According to LAK, CsKPdCl₄ in Pmmm, No. 47 (remark: doubtful) has an effective mass of electrons of 1.25 m₀.